| Crystal | Theory | Remark | Result |
|---|---|---|---|
| Sb2S3(100)/Gd2O3(110) | r2SCAN+rVV10 | - | ideal work of separation (W_sep) 0.62 J/m2; shortest film–substrate distance 2.01 angstrom; potential step due to the interface dipole 1.54 eV |
| PdHg(110)/tetragonal PbTiO3(100) | r2SCAN+rVV10 | this method failed a lab check: work of separation | ideal work of separation (W_sep) 0.92 J/m2 |